Calculations on a neutral Pt vacancy (next to 2 Pt, 8 Si and 4 W) in TiWPt2Si4 [P4/mmm] (32-atom cell) with r2SCAN meta-GGA yield a density of states within about 0.4 eV of the Fermi level of 0.483 states/eV per atom.

With HSE06 hybrid DFT, we obtain for As_C⁰ (next to 6 Zr) in ZrNbCAs [P-3m1, #164] (32-atom cell, from the pure elements) (remark: doubtful: it includes the strain energy of another functional's geometry) a formation energy of 1.43 eV.

Calculations on Si7C [Cm, #8] with MS-B86bl yield a density of states within about 0.4 eV of the Fermi level of 0.060 states/eV per atom.

With optB86b-vdW, we obtain for Y2Fe2Ga [P2/m, #10] a density of states within about 0.4 eV of the Fermi level of 0.976 states/eV per atom.